crystal, symmetry, theory, result
ordered MoTe0.5Se1.5, "Pm, No. 6", r²SCAN+rVV10, opaque-surface solar absorptance α_sol 60 %; T_vis of a 10 nm film 38 %; width of the hyperbolic frequency range 0.00 eV; average interband ε₂ between 800 and 2500 nm 13
GaHgSbTe, "R3m, No. 160", r²SCAN+rVV10, opaque-surface solar absorptance α_sol 60 %; T_vis of a 10 nm film 34 %; width of the hyperbolic frequency range 0.00 eV; average interband ε₂ between 800 and 2500 nm 3.9
RbAuTe, P63/mmc, r²SCAN+rVV10, opaque-surface solar absorptance α_sol 75 %; T_vis of a 10 nm film 66 %; width of the hyperbolic frequency range 0.00 eV; average interband ε₂ between 800 and 2500 nm 6.6
intermetallic BaSrAu2Bi2, "P-3m1, No. 164", r²SCAN+rVV10, opaque-surface solar absorptance α_sol 53 %; T_vis of a 10 nm film 17 %; width of the hyperbolic frequency range 0.00 eV; average interband ε₂ between 800 and 2500 nm 10
barium zinc antimonide Ba3Zn2Sb4, "C2/m, No. 12", r²SCAN+rVV10, opaque-surface solar absorptance α_sol 63 %; T_vis of a 10 nm film 29 %; width of the hyperbolic frequency range 0.13 eV; average interband ε₂ between 800 and 2500 nm 2.2
intermetallic Ba5Al5Bi, "P-6m2, No. 187", r2SCAN, opaque-surface solar absorptance α_sol 49 %; T_vis of a 10 nm film 28 %; width of the hyperbolic frequency range 0.00 eV; average interband ε₂ between 800 and 2500 nm 23
PScTe, "Pnma, No. 62", r2SCAN, opaque-surface solar absorptance α_sol 52 %; T_vis of a 10 nm film 20 %; width of the hyperbolic frequency range 0.00 eV; average interband ε₂ between 800 and 2500 nm 11
CuS4SbSn, "Imma, No. 74", r2SCAN, opaque-surface solar absorptance α_sol 66 %; T_vis of a 10 nm film 47 %; width of the hyperbolic frequency range 0.00 eV; average interband ε₂ between 800 and 2500 nm 4.9
chromium manganese arsenide CrMnAs, "P4/nmm, No. 129", r2SCAN, opaque-surface solar absorptance α_sol 53 %; T_vis of a 10 nm film 28 %; average interband ε₂ between 800 and 2500 nm 20
Cu2HgSe2SnTe2, "Fmm2, No. 42", r²SCAN+rVV10, opaque-surface solar absorptance α_sol 66 %; T_vis of a 10 nm film 47 %; width of the hyperbolic frequency range 0.00 eV; average interband ε₂ between 800 and 2500 nm 7.9
strontium cobalt scandium oxide Sr2CoScO6, "C2/m, No. 12", r²SCAN+U, opaque-surface solar absorptance α_sol 77 %; T_vis of a 10 nm film 58 %; average interband ε₂ between 800 and 2500 nm 3.3
potassium vanadium sulfide KVS3, "P21/m, No. 11", r²SCAN+rVV10, opaque-surface solar absorptance α_sol 71 %; T_vis of a 10 nm film 48 %; width of the hyperbolic frequency range 0.00 eV; average interband ε₂ between 800 and 2500 nm 5.1